an optimally tuned hybrid with spin-orbit coupling predicts that tetragonal NaInTe2 [I4/mcm] has a theoretical bandgap energy of 1.50 eV.
r²SCAN predicts that the (011) surface of Sr2Zn2Al [Immm] has a surface energy of 0.57 J/m^2.
the study of adsorption in HSE06+D4 (starting from r²SCAN's structures) predicts that the (0001) surface of AlB2-type NbB2 [P6/mmm] has a hydrogen adsorption energy E_ads at the HSE06-D4 level of -1.37 eV.
r²SCAN gives tetragonal CaTaPd6(0 0 1) [P4/mmm] (remark: on the Pd side of (001), next to Pd) a H2S dissociation barrier relative to the adsorbed molecule at the r2SCAN level of 0.11 eV, a r2SCAN energy of H2S fragments coadsorbed on neighboring sites of -1.65 eV and an ETS(H2S dissociation, r²SCAN) of -0.522 eV.
r²SCAN+D4 gives monoclinic Mo7SiS16 [Cm] a K0 of 55 GPa.
HSE06 gives monoclinic Ba3MgSi2O8 [C2/c] a theoretical bandgap energy of 6.57 eV.
the study of a defect (r²SCAN, against HSE06's band edges) predicts that N_i in monoclinic Y2MoO6 has a defect formation enthalpy at mid-gap EF under the growth conditions most favourable to the defect of 4.65 eV and a ΔEf of the interstitial (EF at mid-gap, μ of the pure element) of 3.62 eV.
RPBE gives rhombohedral Mn3CrSe6(11-26) [R-3] a RPBE-calculated hydrogen adsorption energy ΔE_H* of 0.35 eV.
r²SCAN predicts that orthorhombic LaNd2Co(0 2 1) [Pnma] has a workfunction of 2.85 eV.
a search for hops corrected in HSE06 (with a learned potential, which alone relaxed some or all structures) predicts that tetragonal SrTiO3 [I4/mcm] (remark: here with no correction for the supercell's size) has an O vacancy migration barrier for 3D diffusion (HSE06) of 0.33 eV.
r²SCAN predicts that the (211) surface of HfNiAu [I4mm] (no spin) has a surface energy of 2.01 J/m^2.
r²SCAN+rVV10, against HSE06's band edges predicts that Cd_In in beta-indium monoselenide has a deepest defect level measured from the nearest band edge of 0.18 eV, a depth of the donor charge transition level from the CBM of 1.02 eV, an acceptor energy level EA measured from the top of the valence band of 0.18 eV, a classical energy barrier to non-radiative capture at the defect of 0.48 eV and an acceptor PL peak energy of 0.75 eV.
revTPSS gives tetragonal Sr2LaPt [P4/nmm] an E_f of -0.48 eV atom⁻¹.
r²SCAN predicts that monoclinic LiLaSe2 [P21/c] has an E_f of -2.00 eV atom⁻¹.
r²SCAN gives monoclinic Ti5NbC4(0 0 1) [C2/m] a surface energy of 2.26 J/m^2.
r²SCAN predicts that Ba3ZrIr2O9 [P63/mmc] has an atomic volume of 13.9 Å³/atom.
r²SCAN gives cubic TiVRe2(1 0 0) [Fm-3m] a surface energy of 3.57 J/m^2.
r²SCAN predicts that normal spinel ZnV2O4 has a K0 of 197 GPa.
r²SCAN predicts that Y3Ge4 [Cmcm] has an elongation of the equilibrium crystal shape of 1.04, a flatness of the crystal's equilibrium form of 1.05, a proportion of the equilibrium particle surface occupied by the dominant facet type of 23 %, a weighted surface energy of the Wulff shape of 1.027 J/m^2, a nanoparticle formation energy (size 5 nm) of -0.689 eV atom⁻¹ and a sphericity of the Wulff shape of 0.95.
HSE06 predicts that Hg8Zn3TiTe12 [P1] has a theoretical bandgap energy of 0.52 eV.
r²SCAN+rVV10 predicts that orthorhombic LiAuS [Fddd] has a K0 of 46 GPa.
r²SCAN predicts that orthorhombic FeGaGe [Fmmm] (elements: Fe and Ge) has a lowest E_f(Fe_Ge + Ge_Fe) of 1.98 eV.
r²SCAN predicts that hexagonal barium hexagallate [P63mc] has an atomic volume of 10.5 Å³/atom.
r²SCAN predicts that hexagonal UCo4B [P6/mmm] has a crystallographic density Dx of 11.22 g/cm^3, an energy above the convex hull of competing phases of 12 meV per atom, a cohesive energy Ec of 5.29 eV atom⁻¹ and a total density of states (TDOS) at EF of 1.02 per eV per atom.